- an O vacancy near the interface of Si2N2O on Si(001), 1.8 Å into the amorphous Si2N2O from interface 2, at a site bonded to 2 Si: HSE06 (remark: one site in one model; the defect moves or rebonds away from this site) d_min(Si–Si) across the vacancy, q = 0 3.98 Å